Ca3PtCu in No. 11
functional: PET-OMAD-S (machine-learned potential)
formation enthalpy: -0.46 eV atom⁻¹

Hf2Ag2ZnF14 in No. 12, under 5 GPa
functional: DFT (r2SCAN)
remark: doubtful
hole effective mass (harmonic mean over directions): 2.227 m0

Cl in No. 139
functional: r2SCAN+rVV10
density of states within about 0.2 eV of the Fermi energy: 0.406 states/eV per atom
average electron speed at the Fermi level: 12.22 10⁵ m/s

Au5Co in No. 65, ferromagnetically ordered
functional: DFT (r2SCAN)
density of states within about 0.4 eV of the Fermi energy: 0.340 states/eV per atom
spin polarisation near the Fermi level: -24.45 %
largest on-site spin moment: 2.032 μB